{"formula": "LaSi2TaO8", "sg": "I-4m2", "case": "neutral Si vacancy (site 1 of 2), 36-atom cell, from the pure elements", "xc": "SevenNet-l3i5+D3(BJ) (machine-learned potential)", "defect formation enthalpy ΔHf [eV]": 10.2}
{"formula": "L10 AuAg (1 0 1) surface", "case": "d_slab = 12.0 Å", "xc": "PW91", "remark": "doubtful: it includes the strain energy of another functional's geometry", "surface formation energy [J m⁻²]": 0.7}
{"formula": "Y2TaNbO8", "sg": "C2", "xc": "MACE-MPA-0 (machine-learned potential)", "formation energy from the elements [eV atom⁻¹]": -3.3}
{"formula": "Zn4SeS3", "sg": "P-43m", "case": "neutral Se vacancy, 32-atom cell, from the pure elements", "xc": "DFT (PBEsol)", "defect formation enthalpy ΔHf [eV]": 3.5}